Simulation summary

Pd20Te7 (space group R-3) / r2SCAN+D3(BJ)-ATM / E_form -0.31 eV/atom
Ag5In2Sn (space group Pmmm) / MS0 (remark: doubtful: it includes the strain energy of another functional's geometry) / E_form -0.02 eV/atom
tantalum diarsenide (space group I4/mmm) / PET-OMat-S (machine-learned potential) / E_form -0.23 eV/atom
Co5Pt6Ni (space group Immm) / r2SCAN (remark: doubtful: it includes the strain energy of another functional's geometry) / E_form -0.14 eV/atom
Ag4In (space group I4/m) / r2SCAN / E_form -0.04 eV/atom
TiNbCN (space group C2/m) / vdW-DF3-opt1 (remark: doubtful: it includes the strain energy of another functional's geometry) / E_form -1.27 eV/atom
ScPdAg (space group Cmcm) / SevenNet-0 (machine-learned potential) / E_form -0.66 eV/atom
CsMo3S3 (space group P63/m) / PET-MAD-S 1.6+D3(BJ) (machine-learned potential) / E_form -1.01 eV/atom
Zr3TaN2 (space group Cmcm) / r2SCAN / E_form -1.27 eV/atom
Hf4Ti2Si3Ge (space group Amm2) / LDA (remark: doubtful: it includes the strain energy of another functional's geometry) / E_form -0.82 eV/atom
Pd8Zn2Sb (space group C2/m) / PET-OMat-S (machine-learned potential) / E_form -0.39 eV/atom
Ta3Mn3Co3Al2Ga (space group Imm2) / RPA@r2SCAN / E_form -0.34 eV/atom
Mn2Fe2PdPt5Ni6 (space group Fmm2) / PET-OMat-S (machine-learned potential) / E_form -0.22 eV/atom
TaSn3S2Se6 (space group P2/m) / TM (remark: doubtful: it includes the strain energy of another functional's geometry) / E_form -0.54 eV/atom
RuInPb (space group Imma) / HSE06 / E_form 0.13 eV/atom
Sr6RhSb2 (space group P-62m) / MS-B86bl (remark: doubtful: it includes the strain energy of another functional's geometry) / E_form -0.56 eV/atom
Mg6Zr3Sc5 (space group Amm2) / r2SCAN / E_form -0.05 eV/atom
Pb4CdS5 (space group I4) / HSE06 / E_form -0.57 eV/atom
In2Al2GaAs4Sb (space group Imm2) / PBEsol / E_form -0.25 eV/atom
PdAu4Ag4 (space group I4/mmm) / HSE06 (remark: doubtful: it includes the strain energy of another functional's geometry) / E_form -0.10 eV/atom
RbNa2SbO4 (space group I-42m) / r2SCAN / E_form -1.74 eV/atom
Y6Zn3Si2Ge (space group C2/m) / WC (remark: doubtful: it includes the strain energy of another functional's geometry) / E_form -0.55 eV/atom
Sc2PdAg (space group Fm-3m) / vdW-DF3-opt2 (remark: doubtful: it includes the strain energy of another functional's geometry) / E_form -0.61 eV/atom
Mo3Ga4 (space group Immm) / LDA (remark: doubtful: it includes the strain energy of another functional's geometry) / E_form 0.02 eV/atom